{"formula": "a free-standing (-101) film of 8 cation layers cut from monoclinic (P21/c) HfO2", "case": "at -1.5% biaxial strain, bare", "xc": "r2SCAN+rVV10", "remark": "not checked against measurements", "mean QTAIM charge of the cations in cation plane 1 from the surface (top and bottom averaged) [e]": 2.59, "mean QTAIM charge of the cations in cation plane 2 from the surface (top and bottom averaged) [e]": 2.65, "mean QTAIM charge of the cations in cation plane 3 from the surface (top and bottom averaged) [e]": 2.64, "mean QTAIM charge of the cations in cation plane 4 from the surface (top and bottom averaged) [e]": 2.65}
{"formula": "a-Al2O3 (7.2 OH/nm²)", "case": "reacted MeCHO (bonded to the surface, from which H2O came loose), at a coverage of 0.90/nm²", "xc": "r2SCAN on r2SCAN+rVV10 geometries", "remark": "one small patch, and a learned potential made the glass; the surface is metastable, as it has a lower form; other products may be lower", "adsorption-induced vacuum level shift ΔE_vac (relative to the surface without adsorbate) [eV]": 0.01}